{"compound": "Sc₂Pd₂GaAl₃", "space_group": "Cm", "method": "r²SCAN", "absorption of a small sphere in water (400 to 700 nm) [μm²/μm³]": 18, "absorption of a small sphere in water (700 to 1350 nm) [μm²/μm³]": 5.2}
{"compound": "Ti₂NbSb₂", "space_group": "Cmc2₁", "system": "121Sb Mössbauer effect", "method": "r²SCAN", "mean isomer shift against InSb [mm/s]": 1.94}
{"compound": "LiZnFeF₆", "space_group": "P321", "method": "r²SCAN+U", "field gradient Vzz (Zn) [×10²¹ V/m²]": 0.87, "field gradient's asymmetry (Zn)": 0.08, "quadrupole coupling size (Zn) [MHz]": 2.58, "highest NQR line (Zn) [MHz]": 0.772, "field gradient Vzz (Fe) [×10²¹ V/m²]": -1.19, "field gradient's asymmetry (Fe)": 0.48}
{"compound": "C₁₂H₁₆Br₂CuN₄O₂", "space_group": "P1̄", "method": "HSE06", "computed band gap [eV]": 2.7}
{"compound": "Ni₄IrPt₄", "space_group": "I4/mmm", "method": "r²SCAN", "elastic constant (C11) [GPa]": 366, "elastic constant (C12) [GPa]": 185, "elastic constant (C13) [GPa]": 196, "elastic constant (C33) [GPa]": 317, "elastic constant (C44) [GPa]": 133, "elastic constant (C66) [GPa]": 74.5}
{"compound": "YGaSn", "space_group": "P3m1", "method": "r²SCAN", "formation energy [eV/atom]": -0.6}
{"compound": "SrSn₄Se₈", "space_group": "R3̄m", "method": "r²SCAN+rVV10", "plasma frequency [eV]": 2.40, "rms Fermi velocity [×10⁵ m/s]": 4.11, "resistivity times mean free path [×10⁻¹⁶ Ω m²]": 36.0, "lowest plasma frequency [eV]": 1.25, "highest plasma frequency [eV]": 2.81, "resistivity times mean free path along best axis [×10⁻¹⁶ Ω m²]": 26.8}
{"compound": "Sc₃Pt₂Ga₄", "space_group": "C2/m", "method": "r²SCAN", "elastic constant (C44) [GPa]": 59.8, "elastic constant (C55) [GPa]": 84.1, "elastic constant (C66) [GPa]": 67.4, "elastic constant (C15) [GPa]": -14.9, "elastic constant (C25) [GPa]": -26.9, "elastic constant (C35) [GPa]": -8.7}